Simulation summary

With DFT (r2SCAN), we obtain for Ir diffusing by the vacancy mechanism in HfN [Fm-3m] (substituting for N, as a complex with a vacant N site) (remark: not checked against measurements) an Eb(solute–vacancy), with Eb > 0 for attraction of 0.02 eV. Calculations on Mg diffusing by the vacancy mechanism in Al3Ru2 [I4/mmm] (substituting for Ru, as a complex with a vacant Ru site) with RPBE on r2SCAN geometries (remark: not checked against measurements) yield an Eb(solute–vacancy), with Eb > 0 for attraction of 0.34 eV. With DFT (r2SCAN), we obtain for Pd migration by the vacancy mechanism in MoP [P-6m2] (on P's site, paired with a vacancy of P) (remark: not checked against measurements) an Eb(solute–vacancy), with Eb > 0 for attraction of 0.06 eV.